Calculated properties

V_O + Cl near the interface of a-HfO2 on a-SiO2, 5.5 Å into the amorphous HfO2 from interface 1 by HSE06 (remark: one site in one model; a lower structure may be missing; includes a wider rearrangement of the stack; not checked against measurements) -> detachment energy of chlorine as a free atom when the Fermi level lies at the valence band edge of amorphous HfO2 1.96 eV